Computed values

When tetragonal Cr₃WSb₈ (P422, tetragonal) is calculated with SCAN (remark: doubtful: it includes the strain energy of another functional's geometry), the formation energy referenced to the I4/mcm phases of CrSb₂ and WSb₂ is -21.12 meV atom⁻¹.